Computed values

Calculations on an ordered monolayer of the thiol C12H26S (R-SH → RS* + H*, R = dodecyl, H* on a surface anion) on unfunctionalized Cu$_{2}$O(111) with rev-vdW-DF2 (remark: this kind of calculation missed its lab check; a non-stoichiometric surface may be more stable; at one density or more, the molecules pull a cation off the surface, and may etch it; at one density or more, includes a rearrangement of the surface) yield a packing density with the lowest energy per molecule (out of 3.23 and 4.84) of 3.23 molecules/nm². Calculations on the gas-phase dissociative electron attachment e⁻ + SiF3(O2CH) → SiF3⁻ + O2CH with ωB97M-V//ωB97X-D3(BJ) (remark: not checked against measurements) yield a thermochemical threshold energy at 0 K of 2.96 eV. With r²SCAN, we obtain for an O atom (bonded to 1 In and 2 Zn; 2.95 Å from the defect) at interstitial H (charge +1; as a hydroxyl; nearest metals In at 2.6 Å, In at 2.6 Å, In at 3.0 Å, Ga at 3.2 Å and In at 3.8 Å) in amorphous In-Ga-Zn oxide (In:Ga:Zn = 3:1:1) (remark: such values missed their lab check; a learned potential made the glass; the sign means little, as η is near 1) a quadrupole coupling C_Q of ¹⁷O of 3.86 MHz and a field-gradient asymmetry η of 0.98. Calculations on Ti single atom on free-standing 1L 1T-PtSe$_{2}$ with one V_Pt (adsorption from the upper side, 47 sheet atoms per supercell) with HSE06+rVV10 on r2SCAN+rVV10 geometries yield a highest filled level relative to the vacuum (on the atom's side) of -6.03 eV and a lowest empty level relative to the vacuum (on the atom's side) of -4.34 eV.